Calculated properties

At the transition-state theory on ωB97M-V//r2SCAN+rVV10 level, bis(ethylcyclopentadienyl)ruthenium adsorbed on a full inhibitor layer of aniline (bound by aniline + OH* → C6H6N* + H2O; 3.3 per nm²) on hydroxylated h-La₂O₃(0001) with 10.0 OH nm⁻² (lateral cell area 1.20 nm², under 10 Pa of gas) (remark: not checked against measurements; the slab has a lower form; the surface has many forms, and lower ones may exist; with estimated vibrations) shows a log10 θ_mol,eq (fractional, non-reactive) at 250 °C of -6.4. At the transition-state theory on optB88-vdW//r2SCAN+rVV10 level, (cyclopentadienyl)tris(dimethylamido)hafnium adsorbed on a full inhibitor layer of butyltrihydroxysilane (bound by Si(nBu)(OH)3 → SiC4H11O3* + ½ H2; 5.4 per nm²) on Cu(111) (clean surface) (lateral cell area 1.48 nm², under 10 Pa of gas) (remark: not checked against measurements; the reference layer relaxed to a lower form; with estimated vibrations) shows a log10 θ_mol,eq (fractional, non-reactive) at 250 °C of -8.9. At the transition-state theory on r2SCAN+rVV10 level, MoO2Cl2 adsorbed on a full inhibitor layer of aniline (bound by aniline → C6H6N* + ½ H2; 3.5 per nm²), less one molecule per cell, on W(110) with a (2×1) overlayer of 0.5 ML O in threefold hollow sites (lateral cell area 1.70 nm², under 10 Pa of gas) (remark: not checked against measurements; with estimated vibrations) shows a log10 θ_mol,eq (fractional, non-reactive) at 400 °C of 0.0. At the transition-state theory on r2SCAN+rVV10 level, bis(N,N'-diisopropylacetamidinato)manganese adsorbed on amorphous SiO2 with 4.1 OH per nm² (1.45 nm² cell, gas at 10 Pa) (remark: not checked against measurements; one patch of a glass that a learned potential made; the slab has a lower form) shows a log10 θ_mol,eq (fractional, non-reactive) at 250 °C of -0.5. According to transition-state theory on optB88-vdW//r2SCAN+rVV10, tris(acetylacetonato)ruthenium adsorbed on OH-terminated amorphous HfO₂ (6.7 OH nm⁻²) (lateral cell area 2.39 nm², under 10 Pa of gas) (remark: not checked against measurements; one patch of a glass that a learned potential made) has a log10 θ_mol,eq (fractional, non-reactive) at 250 °C of -1.6. According to transition-state theory on ωB97M-V//r2SCAN+rVV10, dicobalt hexacarbonyl tert-butylacetylene adsorbed on NH₂/NH-terminated amorphous Si₃N₄ (4.3 NH₂/nm², 4.3 NH/nm²) (lateral cell area 1.16 nm², under 10 Pa of gas) (remark: not checked against measurements; a lower, reacted state exists; its electronic state is in doubt; one patch of a glass that a learned potential made; the slab has a lower form) has a log10 θ_mol,eq (fractional, non-reactive) at 250 °C of -5.9. At the transition-state theory on rev-vdW-DF2//r2SCAN+rVV10 level, Mo(CO)6 adsorbed on a full inhibitor layer of HCOOH (bound by HCOOH → CHO2* + ½ H2; 5.6 per nm²), less one molecule per cell, on pristine (100) surface of TiN (lateral cell area 1.78 nm², under 10 Pa of gas) (remark: not checked against measurements; its electronic state is in doubt; with estimated vibrations) shows a log10 θ_mol,eq (fractional, non-reactive) at 250 °C of -7.8. According to transition-state theory on optB88-vdW//r2SCAN+rVV10, tricarbonyl(trimethylenemethane)ruthenium adsorbed on a full inhibitor layer of aniline (bound by aniline → C6H6N* + ½ H2; 4.0 per nm²), less one molecule per cell, on Ru(0001)-(2×2)-O (0.25 ML, hcp sites) (lateral cell area 1.76 nm², under 10 Pa of gas) (remark: not checked against measurements; with estimated vibrations) has a log10 θ_mol,eq (fractional, non-reactive) at 250 °C of -3.5. At the transition-state theory on rev-vdW-DF2//r2SCAN+rVV10 level, RuO4 adsorbed on Si(100)-(2×1), with one NH2 and one H on each dimer, and every NH2 on the same side of the row (1.18 nm² cell, gas at 10 Pa) (remark: not checked against measurements; a lower, reacted state exists; an electron probably moves on adsorption) shows a log10 θ_mol,eq (fractional, non-reactive) at 250 °C of -4.8. At the transition-state theory on rev-vdW-DF2//r2SCAN+rVV10 level, MoF6 adsorbed on a full inhibitor layer of ethanol (bound by EtOH → C2H5O* + ½ H2; 5.9 per nm²), less one molecule per cell, on Mo(110) (clean surface) (lateral cell area 1.54 nm², under 10 Pa of gas) (remark: not checked against measurements; the inhibitors move aside, over an unknown barrier; the reference layer relaxed to a lower form; with estimated vibrations) shows a log10 θ_mol,eq (fractional, non-reactive) at 400 °C of 0.0. According to transition-state theory on optB88-vdW//r2SCAN+rVV10, tetrakis(dimethylamido)hafnium adsorbed on a full inhibitor layer of acetic acid (bound by AcOH → C2H3O2* + H*; 3.2 per nm²), less one molecule per cell, on bare C54-TiSi2(001) (1.57 nm² cell, gas at 10 Pa) (remark: not checked against measurements; the slab has a lower form; with estimated vibrations) has a log10 θ_mol,eq (fractional, non-reactive) at 250 °C of 0.0. At the transition-state theory on HSE06-D3(BJ)//r2SCAN+rVV10 level, H2 adsorbed on amorphous Al₂O₃ (7.2 OH per nm²) after chemisorption of Ru(C₆H₆)(chd) as O-Ru(C₆H₆)(chd·H)* at O-H* sites, with no ligand released (lateral cell area 1.11 nm², under 10 Pa of gas) (remark: not checked against measurements; one patch of a glass that a learned potential made; the slab has a lower form) shows a log10 θ_mol,eq (fractional, non-reactive) at 250 °C of -7.4.